First-principles data

| crystal | space group | system | method | remark | result |
|---|---|---|---|---|---|
| single Ru adatom on Ru(0001) with 25% of the surface-layer atoms replaced by Ni | - | - | DFT (PBEsol) | not checked against measurements; the added element's arrangement is assumed | minimum activation energy for surface diffusion by hopping 0.930 eV |
| gas-phase dissociation MgCl(NHMe) → MgCl + NHMe | - | - | ωB97M-V//ωB97X-D3(BJ) | not checked against measurements | bond strength (BDE, 0 K) 3.18 eV |
| zinc-blende BP | F-43m | Mg on B's site | r2SCAN with HSE06 band edges | such peaks were too low in GaN; this method missed its lab check on levels | PL peak position for radiative electron capture by the 0 charge state 1.07 eV |
| a free-standing (010) film of 6 cation layers cut from polar orthorhombic (Pca21) Hf0.5Zr0.5O2 | - | polar axis c, Hf and Zr in alternate planes, with 2 × (O replaced by 2 F) on each face per 27 Å² cell | r2SCAN on r2SCAN+rVV10 geometries | not checked against measurements | bulk energy of the parent phase with respect to monoclinic P21/c bulk 54.6 meV per cation |
| zinc-blende SiGe | F-43m | vacancy of Ge next to interstitial O, an ordered alloy, charge 0, atom: O with 2 Si at 1.69 Å, part of the defect | PBEsol ΔSCF on r2SCAN geometries | such values missed their lab check; one k-point can split like atoms by about 0.3 eV; less sure, as charge may have moved towards the hole | O 1s BE shift referenced to the O_i defect with charge 0 0.81 eV |
| α-quartz SiO2 | - | Ir-on-Si substitution (Ir_Si), charge -3, spin 1, about C1 symmetry, nucleus: Si with 3 O at 1.66 to 1.68 Å and 1 Ir at 2.23 Å, 2.23 Å from the atom with the most spin | hybrid DFT (HSE06) | the ground state is unsure; the isotropic part lacks core polarization | smallest-magnitude principal value of the ²⁹Si hyperfine tensor 21.8 MHz; ²⁹Si hyperfine parameter A_2 (principal values ordered by magnitude) 24.3 MHz; largest-magnitude principal component of A(²⁹Si) 26.0 MHz |
| m-HfO2 | - | N at an interstitial site complexed with H at an interstitial site (N_i–H_i), net spin 0 μB at charge +2 and 1 μB at charge +1, in a metastable form at charge +2 | DD-r2SCAN | a lower electronic state was found; one charge is never the lowest (negative U); one vibration describes it poorly; from an extrapolated curve; such barriers missed their lab check, and real ones can be far lower | classical electron capture barrier at charge +2 from the configuration coordinate diagram 0.04 eV |
| Si substituting for Co at the coincidence interface of B20 CoSi(001) with Ti-terminated TiN(111) | - | one antisite atom per 1.15 nm², matched at 6:15 surface cells, rotated by 0°, TiN strained by 1.5% and -2.4% | DFT (r2SCAN) | not checked against measurements; an idealized interface, with no sites tried inside the TiN; the host has moments that may be an artifact; the interface was relaxed in a higher electronic state; the conductor would break within itself first | antisite segregation energy to the free CoSi fracture surface relative to a substitutional site in bulk CoSi (negative if bound) -2.49 eV |